{"compound": "amorphous InGaZnO4 (cooled at 270 K/ps)", "system": "Zn atom (bonded to 5 O; 3.86 Å from the defect) at an O vacancy holding two H (charge +2; as one H on metal and a hydroxyl; the missing O was bonded to 2 In and 2 Ga; nearest metals Ga at 1.8 Å, In at 2.0 Å, Ga at 2.4 Å, In at 2.6 Å and In at 3.7 Å)", "method": "LAK on r2SCAN geometries", "remark": "such values missed their lab check; a learned potential made the glass; the sign means little, as η is near 1", "nuclear quadrupole coupling constant C_Q of ⁶⁷Zn [MHz]": -13.0}